DFT results

Crystal; System; Functional; Remark; Result
N-covered Al(100) at a coverage of 12.6 N atoms/nm², starting from the clean surface; 1.27 nm² slab cell; r2SCAN+rVV10; "a rebuilt layer, which a real surface needn't reach; from a provisional projection"; "avg. ICOHP(Al–Al) of intact backbonds before modification (lifted surface Al bound to 3 added N) -2.58 eV; avg. ICOHP, intact back bonds to Al (modified surface, lifted surface Al bonded to 3 added N) -0.41 eV"
HF-loaded (4.0 per nm²) AlN(0001) with 75 % F coverage relative to top-layer Al; 1.00 nm² slab cell; r2SCAN+rVV10; "a rebuilt layer, which a real surface needn't reach; from a provisional projection; the polar slab has an unscreened field"; "mean ICOHP in the unmodified structure for the back bonds to Al that remain intact when surface N binds 3 added H and is lifted -5.81 eV; ICOHP on the modified surface averaged over the intact backbonds to Al neighbors of a raised surface N bearing 3 added H -5.00 eV"